Calculated properties

## YNiSi3 [Cmmm]
r2SCAN results
high-energy cut-off of the phonon spectrum: 60 meV